Computed values

Formula, Symmetry, System, Functional, Remark, Result
"HF adsorbed on GaN(0001), with OH on three in four of the top Ga atoms and H2O on the rest", -, "coverage 0.95 per nm², intact", r²SCAN+rVV10, "not checked against measurements; the slab has an unscreened polarization field; the surface is metastable, as it has a lower form", ΔE_ads (negative means binding) -0.96 eV
heavily doped InAs (F-43m) with 3.12% substitution of As by Se ([Se] = 5.6×10²⁰ cm⁻³), -, "periodic doping, neutral charge state, lattice vectors held at pristine r2SCAN+rVV10 values, SOC off", r²SCAN, not checked against measurements, calculated host bandgap before doping 0.128 eV
Ru, P63/mmc, Ru-site Ni at the energy barrier top for 1/3[-12-10] shear on (10-10), r²SCAN, not checked against measurements; the reference site may not be converged, segregation energy at the site closest to the fault plane (negative = bound) -0.098 eV; segregation energy at the lowest-energy site near the fault (negative = bound) -0.220 eV
M-phase (P21/c) ZrO2 (-111) film with 6 layers of metal ions and vacuum on both sides, -, without adsorbed species, r²SCAN+rVV10, not checked against measurements, surface energy per unit area (mean of both faces) 1.36 J/m²; total energy relative to the bulk m-phase (P21/c) 314.4 meV per cation; absolute value of the vacuum-level discontinuity across the film 0.00 eV
TiCp(NMe2)3 adsorbed on α-cristobalite SiO2(101) with 4.9 single silanols per nm², -, "coverage 0.61 per nm², intact", r²SCAN+rVV10, -, d_min(H···N) for O-H···N hydrogen bonds donated by the surface 1.78 angstrom; largest change in titanium-nitrogen bond length on adsorption 0.051 angstrom; largest change in titanium-carbon bond length on adsorption -0.028 angstrom; largest change in carbon-nitrogen bond length on adsorption 0.010 angstrom
amorphous HfO2 with 6.7×10¹⁴ OH/cm², -, "reaction O-H* + HfCl4 → O-HfCl3* + HCl at a full inhibitor layer of 2,2,6,6-tetramethyl-3,5-heptanedione (enol) (bound by Hthd + OH* → C11H19O2* + H2O; 1.7 per nm²), 1.19 nm² periodic slab, gas held at 10 Pa", transition-state theory on optB88-vdW//r²SCAN+rVV10, "not checked against measurements; a surface atom is drawn up, over an unknown barrier; an unconfirmed saddle; one patch of a glass that a learned potential made; with estimated vibrations", "log10 of the net rate per site in s⁻¹ at 150 °C, ignoring competing reactions -5.6; log10 of the net rate per site in s⁻¹ at 250 °C, ignoring competing reactions -4.7; log10 of the net rate per site in s⁻¹ at 350 °C, ignoring competing reactions -4.1"
the gas-phase dissociative ionization e⁻ + GeCl2Br2 → GeCl2Br⁺ + Br + 2 e⁻, -, -, ωB97M-V//ωB97X-D3(BJ), not checked against measurements, reaction threshold energy from thermochemistry at 0 K 11.41 eV
single Na atom on freestanding 1H-MoTe2 monolayer with one Te vacancy in the top Te layer, -, -, r²SCAN+rVV10, not checked against measurements, "Eb(top→bottom) through the sheet, referenced to the landing site 3.96 eV; energy barrier for penetration through the sheet from below, measured from the landing site 3.96 eV"
surface decomposition of Al(C2H5)I* to Al(C2H5)* + I* on the Al termination of Al3Ta(110), -, -, harmonic transition-state theory on optB88-vdW//rev-vdW-DF2, the same calculation in rev-vdW-DF2 missed its lab check on barriers; the saddle has no imaginary mode on a rigid slab, "log₁₀ of the forward rate constant kf (s⁻¹) at 200 °C 9.3; log₁₀ of the forward rate constant kf (s⁻¹) at 300 °C 9.9; log₁₀ of the forward rate constant kf (s⁻¹) at 400 °C 10.3; log₁₀(k_−1/s⁻¹), reverse step, per site with θ = 1 for each reacting adsorbate, T = 300 °C 12.5"
clean AlN(11-20), -, "reaction Ge (adatom) + Al (top layer) → Ge (top layer) + Al (adatom) (an adatom's exchange into the top layer), 1.07 nm² cell", transition-state theory on r²SCAN+rVV10, not checked against measurements; a higher saddle may lie on the way, common logarithm of the reaction rate constant over the barrier (s⁻¹) at T = 1100 °C 3.6; common logarithm of the reaction rate constant over the barrier (s⁻¹) at T = 1350 °C 5.0; common logarithm of the reaction rate constant over the barrier (s⁻¹) at T = 1600 °C 6.1
gaseous SiCl3(NEtMe), -, name: trichloro(ethylmethylamino)silane, B2GP-PLYP-D3(BJ)//ωB97X-D3(BJ), not checked against measurements, IE_v 9.03 eV; IE_ad 8.45 eV; adiabatic EA 0.16 eV; anion vertical detachment energy 2.35 eV
perovskite SrTiO3, -, "(001) film at 0% biaxial strain, space group Cc, pseudocubic axes a ≤ b, single domain at 0 K and fixed strain", r²SCAN+rVV10 with PBEsol's Born charges and ε∞, "this method missed its lab check; a very soft mode makes the permittivity uncertain normal to the film; functionals disagree on how polar it is; the cell is polar, so this may be a frozen ferroelectric's response; its symmetry isn't settled; omits the quantum motion that keeps real SrTiO3 non-polar", smallest principal value of the zero-frequency dielectric tensor 271; principal static dielectric constant ε2 (ε1 ≤ ε2 ≤ ε3) 491; largest eigenvalue of the static dielectric tensor 700
H-loss channel forming Ge(CF3)⁻ in DEA to gaseous GeH(CF3), -, -, B2GP-PLYP-D3(BJ)//ωB97X-D3(BJ), not checked against measurements, reaction threshold energy from thermochemistry at 0 K 1.12 eV
non-crystalline InGaZnO4, -, "O atom (bonded to 1 In, 1 Ga and 2 Zn; 2.88 Å from the defect) at an O vacancy holding two H (charge 0; as two H on metals; the missing O was bonded to 1 Ga and 2 Zn; nearest metals Zn at 1.5 Å, Zn at 2.7 Å, Zn at 2.8 Å, Zn at 3.5 Å and Ga at 3.5 Å)", r²SCAN, "such values missed their lab check; a learned potential made the glass; the structure isn't a minimum in HSE06; includes a lasting rearrangement of the glass; the sign means little, as η is near 1", ¹⁷O quadrupolar coupling constant C_Q 3.87 MHz; asymmetry parameter of the nuclear quadrupole interaction 0.90
otherwise H-covered Si(110), -, "reaction SiHCl(g) → SiHCl* (addition to dangling bonds; the Si atom bridges the two sites) at two bonded surface atoms (bare Si and bare Si), 1.25 nm² cell", r²SCAN+rVV10, not checked against measurements, E(product) − E(separated reactants) -3.09 eV
two-atom system of uncharged La and Bi in free space, -, "lowest-lying state found, central collision (b = 0), energy in the centre-of-mass frame", scalar-relativistic Hartree-Fock, not checked against measurements, minimum internuclear distance at a collision energy of 300 eV 1.074 angstrom; minimum internuclear distance at a collision energy of 1000 eV 0.800 angstrom; minimum internuclear distance at a collision energy of 3000 eV 0.586 angstrom